Simulation summary

interphase-boundary diffusion of B along the coincidence-matched Rh(111)/Ti(0001) interface, domain matching at 16:13 surface unit cells, 13.9° twist, Ti carrying strains of 1.6% and 1.6% by GGA-PBEsol (remark: the same calculation in r2SCAN missed its lab check; an idealized interface) => E(B_i) − E(most stable B state there) 0.00 eV